DFT results

crystal  space group  method  elastic stiffness c33 [GPa]  elastic stiffness c44 [GPa]  elastic stiffness c66 [GPa]  observed
BiPdLa  F-43m, no. 216  vdW-DF2  92.0  21.6  21.6  -
hexagonal close-packed Tb  -  r2SCAN meta-GGA  83.0  25.4  26.8  C33 74.4 GPa (hexagonal, single crystal, 298 K), C44 21.8 GPa (hexagonal, single crystal, 298 K)
PbAlO4B  Pnma, no. 62  vdW-DF-cx  157  91.0  56.4  -
hP12-WB2  P63/mmc  r2SCANh  764  254  248  -